When Ag3 Te4 Zr1 (P4̄3m) is calculated with r²SCAN+rVV10, the formation energy from the elements is -0.36 eV/atom.
We ran r²SCAN on Co1 In1 Ti1 (Cmcm) and found that its formation energy from the elements is -0.17 eV/atom.
We ran r²SCAN+rVV10 on KSn3Br7 (C2/m) and found that its formation energy from the elements is -0.99 eV/atom.
When Ag1 Cu2 Mg1 (Pmmn) is calculated with r²SCAN, the formation energy from the elements is -0.02 eV/atom.
We ran r²SCAN on Ag1 Hf1 Zr2 (P4/mmm) and found that its formation energy from the elements is -0.07 eV/atom.
When Li4Dy3TmTe8 (R-3m) is calculated with r²SCAN+rVV10, the formation energy from the elements is -1.52 eV/atom.
We ran r²SCAN on Sc5TiGa6 (C2/m) and found that its formation energy from the elements is -0.60 eV/atom.
When Au2 In1 La1 (Pmmn) is calculated with r²SCAN, the formation energy from the elements is -0.77 eV/atom.
When O3 Ra1 U1 (Imma) is calculated with r²SCAN+U, the formation energy from the elements is -3.38 eV/atom.
When Al15 Ba2 Mg2 (R3̄m) is calculated with r²SCAN, the formation energy from the elements is -0.12 eV/atom.
When Al1 Pd1 Pt1 Sc1 (F4̄3m) is calculated with r²SCAN, the formation energy from the elements is -1.11 eV/atom.
We ran r²SCAN on Ce2 Ga1 Rh2 (P1̄) and found that its formation energy from the elements is -0.83 eV/atom.
When La5 Mg2 Sc1 (I4/mmm) is calculated with r²SCAN, the formation energy from the elements is 0.02 eV/atom.
We ran r²SCAN on Fe1 K1 Se3 Ti1 (P2₁/m) and found that its formation energy from the elements is -1.13 eV/atom.
We ran r²SCAN+U+rVV10 on As1 Cu3 F6 O2 (C2/m) and found that its formation energy from the elements is -1.54 eV/atom.
We ran r²SCAN on Co1 Ga1 Rh1 Zn1 (F4̄3m) and found that its formation energy from the elements is -0.37 eV/atom.
We ran r²SCAN on Sc6InGa5 (Immm) and found that its formation energy from the elements is -0.60 eV/atom.
When Rb3CeDy3Se8 (R-3m) is calculated with r²SCAN+rVV10, the formation energy from the elements is -1.99 eV/atom.
We ran r²SCAN on Ga6 Rh7 Y4 (Im3̄m) and found that its formation energy from the elements is -0.89 eV/atom.
When Sr2Pt2Sn (C2/c) is calculated with r²SCAN, the formation energy from the elements is -0.96 eV/atom.
When Mg3 Mn1 N6 Ta2 (C2/m) is calculated with r²SCAN, the formation energy from the elements is -1.17 eV/atom.
We ran r²SCAN+rVV10 on kesterite AgCuZnSnSe₄ and found that its formation energy from the elements is -0.43 eV/atom.
We ran r²SCAN+rVV10 on C₅H₃ClCuN₂O₂ (Pbcm) and found that its formation energy from the elements is -0.35 eV/atom.
When Ir1 Mg1 Rh6 (Fm3̄m) is calculated with r²SCAN, the formation energy from the elements is -0.18 eV/atom.